Calculated properties

compound & space group & system & theory & remark & result \\
\hline
V5GaAl2 & - & (100) film, about 9 Å thick ({110} on the underlying tetragonal axes) & SCAN+rVV10 & - & vacuum work function 4.63 eV \\
chalcopyrite AgAlS2 & I-42d & Pd substituting for Al, 1 in 8 & PET-OMat-S (machine-learned potential) & - & energy of substitution 3.78 eV \\
CrAuTe$_{2}$ & R-3m & (10-10)-oriented surface, slab thickness = 3.4 Å & PBEsol & - & theoretical band gap 0.00 eV \\
Na3VBr6 & C2 & - & HSE06 & doubtful & theoretical widest band gap in the vicinity of the Fermi level 2.735 eV \\
L12 GaFe$_{3}$ & Pm-3m & point defect Bi$_{Ga}$, 1 in every 8 substituted & r²SCAN+rVV10 & - & energy of substitution 2.45 eV \\
TiHf$_{5}$CN$_{5}$ & Pm & neutral point defect V$_{N}$ (site 1 of 5), simulation box of 24 atoms & HSE06 & - & mean density of states in a window of roughly ±0.4 eV centred on E$_{F}$ 0.265 states/eV per atom \\
CuAuPd$_{3}$ & C2/c & - & EAM (force field) & - & lowest optical phonon frequency at Γ (imaginary shown as negative) 54.70 cm^-1 \\
SnY$_{2}$N & R-3m & (11-20)-oriented surface, slab thickness = 5.2 Å & PBEsol & - & mean density of states in a window of roughly ±0.2 eV centred on E$_{F}$ 0.949 states/eV per atom \\
Ga$_{3}$In$_{3}$N$_{3}$PAs$_{2}$ & P1 & - & HSE06 & doubtful: it includes the strain energy of another functional's geometry & enthalpy of mixing ΔH$_{mix}$ from the P31m end members In$_{6}$N$_{3}$PAs$_{2}$ and Ga$_{6}$N$_{3}$PAs$_{2}$ 64.04 meV atom⁻¹ \\
SnZnY$_{2}$ & P-1 & - & r2SCAN & - & cell length a 4.223 Å; unit-cell parameter b 6.000 Å; lattice parameter c 8.604 Å \\
Al$_{8}$CuPt$_{2}$Ru & P422 & neutral point defect Ru$_{Pt}$ (next to 8 Al and 2 Cu), simulation box of 24 atoms & r2SCAN & - & average displacement of first-nearest-neighbor atoms away from the defect site -0.039 Å; maximum host-atom displacement Δr$_{max}$ 0.075 Å \\
beta-Ti3Au & Pm-3n & - & optB88-vdW & - & mean density of states in a window of roughly ±0.4 eV centred on E$_{F}$ 1.115 states/eV per atom \\
Ti$_{2}$UO$_{6}$ & C2/m & (110)-oriented surface, slab thickness = 10.3 Å & r2SCAN & - & net spin moment 0.22 μB per atom \\
PdLiKCl$_{6}$ & P312 & neutral point defect Ar$_{i}$, simulation box of 27 atoms & HSE06 & - & theoretical widest band gap in the vicinity of the Fermi level 2.633 eV; theoretical HOMO-LUMO energy gap ΔE$_{HL}$ 2.633 eV \\
Ga3NP2 & Imm2 & (010) surface, 10.9 Å film & LDA & doubtful: it includes the strain energy of another functional's geometry & surface energy γ 1.02 J/m² \\
Pb$_{3}$Se$_{2}$Te & P-3m1 & neutral point defect V$_{Pb}$ (next to 6 Se), 24-atom simulation cell, with respect to the elemental phases & r2SCAN & - & defect formation energy 2.46 eV \\